{"compound": "Ag2BaGeS4", "space_group": "I222", "system": "neutral vacant S site, supercell size: 32 atoms, reference: pure elements", "method": "rev-vdW-DF2", "remark": "doubtful: it includes the strain energy of another functional's geometry", "energy of formation [eV]": 1.7}
{"compound": "CoFe6MnB4", "space_group": "Cmm2", "system": "neutral vacant B site (next to 2 B and 8 Fe), supercell size: 36 atoms, reference: pure elements", "method": "r²SCAN", "energy of formation [eV]": 1.7}
{"compound": "FeSrB (100)", "space_group": "P4/nmm", "system": "slab thickness = 7.4 Å", "method": "PET-OMat-S (machine-learned potential)", "specific surface energy [J/m^2]": 1.1}
{"compound": "VNaO2F2", "space_group": "P21", "system": "Ti substitutional on vanadium, site fraction 1/4", "method": "HSE", "lattice parameter a [Å]": 6.478, "b [Å]": 3.545, "lattice parameter c [Å]": 7.293, "average bond length at the dopant site (5 nearest neighbors) [Å]": 1.889, "ΔV/V (per-atom volumes) [%]": 1.579}
{"compound": "Zn3Cd5S6Te2", "space_group": "R3m", "system": "Sb substitutional on Cd (site 5 of 5), site fraction 1/15", "method": "r2SCAN+D3(BJ)-ATM", "total spin moment per cell [μB]": 1, "largest atomic spin magnetic moment [μB]": 0.317}
{"compound": "MgTiAuAg", "space_group": "F-43m", "system": "(110) surface, 6.8 Å film", "method": "HSE", "electronic DOS in a window of about ±0.2 eV centered on the Fermi energy [states/eV per atom]": 0.649}
{"compound": "FeGa3", "space_group": "P42/mnm", "system": "Au substituting for Ga (2-fold site), 8.33% Au", "method": "LDA", "remark": "doubtful: the moment doesn't fit the electron count, so bands are partly filled on this k-mesh", "total spin moment per cell [μB]": 1.827, "largest atomic spin magnetic moment [μB]": 0.922}
{"compound": "Mn2FeB2", "space_group": "P4/mbm", "system": "(101) surface, 9.0 Å film", "method": "HISS", "total magnetic moment per atom [μB per atom]": 1.7}
{"compound": "PuTe2", "space_group": "P4/nmm", "system": "neutral vacant Pu site, 24-atom host supercell", "method": "r²SCAN", "remark": "doubtful: the cell isn't fully relaxed", "electronic DOS in a window of about ±0.4 eV centered on the Fermi energy [states/eV per atom]": 0.783, "spin polarization near the Fermi level [%]": 73.24, "total spin moment per cell [μB]": 34.34, "largest atomic spin magnetic moment [μB]": 4.990}
{"compound": "Pb2CdHgSn4Se8", "space_group": "P2/m", "method": "r²SCAN", "electronic DOS in a window of about ±0.4 eV centered on the Fermi energy [states/eV per atom]": 0.210}
{"compound": "RuAsSe (001)", "space_group": "P21", "system": "slab thickness = 8.5 Å", "method": "r2SCAN+rVV10", "specific surface energy [J/m^2]": 1.3}
{"compound": "BiB2O4F", "space_group": "P32", "system": "Zn substitutional on B (next to 1 F and 3 O), site fraction 1/6", "method": "SevenNet-l3i5+D3(BJ) (machine-learned potential)", "substitution energy [eV]": 4.7}
{"compound": "BiAgBaS3", "space_group": "P21/m", "system": "neutral vacant Ag site, supercell size: 24 atoms, reference: pure elements", "method": "r²SCAN", "energy of formation [eV]": 0.9}
{"compound": "NiV2Se6", "space_group": "C2/m", "method": "HSE06+D3(BJ)", "electronic DOS in a window of about ±0.4 eV centered on the Fermi energy [states/eV per atom]": 0.174}
{"compound": "Bi2SrO6", "space_group": "P-31m", "system": "Ti substitutional on Bi, site fraction 1/6", "method": "r²SCAN", "total spin moment per cell [μB]": 1, "largest atomic spin magnetic moment [μB]": 0.159}
{"compound": "GaBPAs", "space_group": "R3m", "system": "(0001) biaxial strain ε_∥ = -1.2%, ordered-cell indexing", "method": "BEEF-vdW", "calculated maximum bandgap in the neighbourhood of the Fermi energy [eV]": 0.541, "calculated energy separation between the highest filled and lowest empty states [eV]": 0.541}
{"compound": "Ir2Na2Rb3KBr12", "space_group": "Cm", "method": "GGA-PBEsol", "alloy formation enthalpy from the P-3m1 parent compounds Rb2NaIrBr6 and K2NaIrBr6 [meV per atom]": 0.047}
{"compound": "Ni3Pd (010)", "space_group": "C2/m", "system": "slab thickness = 5.2 Å", "method": "r²SCAN", "specific surface energy [J/m^2]": 2.1}
{"compound": "LaPd3Sn", "space_group": "Imma", "method": "GGA-PBEsol", "K_0 [GPa]": 103}
{"compound": "CuRu", "system": "(11-20)-oriented slab, t ≈ 8 Å, outermost Ru atoms replaced with Ir", "method": "r²SCAN", "electron work function [eV]": 4.7}
{"compound": "NiSrGe3", "space_group": "I4mm", "system": "Co substitutional on Ni, site fraction 1/5", "method": "HISS", "electronic DOS in a window of about ±0.4 eV centered on the Fermi energy [states/eV per atom]": 0.253}
{"compound": "In5Rh6La", "space_group": "Cmmm", "system": "neutral vacant Rh site (13-fold site), supercell size: 36 atoms, reference: pure elements", "method": "HSE", "remark": "doubtful: it includes the strain energy of another functional's geometry", "energy of formation [eV]": 1.1}
{"compound": "CaI2", "space_group": "R-3m", "system": "two-dimensional (2D) nanosheet, number of layers: 2", "method": "PBEsol+D3(BJ)", "ionisation energy [eV]": 6.7}
{"compound": "Sn4Ag3MgBa2", "space_group": "C222", "method": "HSE", "electronic DOS in a window of about ±0.4 eV centered on the Fermi energy [states/eV per atom]": 0.362}
{"compound": "Tl2Cu2HfSe4", "space_group": "C2/m", "system": "(010) surface, 5.8 Å film", "method": "GGA-PBEsol", "specific surface energy [J/m^2]": 0.5}
{"compound": "InCs2Br2Cl3", "space_group": "Fmm2", "method": "r²SCAN", "K_0 [GPa]": 10}
{"compound": "InZnAu14", "space_group": "P4/mmm", "method": "r²SCAN", "lattice parameter a [Å]": 5.830, "lattice parameter c [Å]": 8.252}
{"compound": "Ge2Sb4STe7", "space_group": "Pm", "system": "two-dimensional (2D) nanosheet, 1-layer-thick film", "method": "HSE", "remark": "doubtful", "ionisation energy [eV]": 5.8}
{"compound": "AuV", "space_group": "P21/m", "method": "HSE", "calculated band gap [eV]": 0.0}
{"compound": "PdTi2N", "space_group": "R-3m", "method": "GGA-PBEsol", "heat of formation [eV/atom]": -1.3}
{"compound": "CaMgGa3", "space_group": "I-4m2", "system": "(100) surface, 6.3 Å film", "method": "MACE-MPA-0 (machine-learned potential)", "remark": "doubtful: the cells may differ in a second way, such as a distortion that only some of them made, so their differences needn't come from the stated change", "specific surface energy [J/m^2]": 0.8}
{"compound": "MnFeCoNi", "space_group": "P3m1", "system": "(11-20) surface, 7.3 Å film", "method": "GGA-PBEsol", "remark": "doubtful: the cells may differ in a second way, such as a distortion that only some of them made, so their differences needn't come from the stated change", "specific surface energy [J/m^2]": 3.1}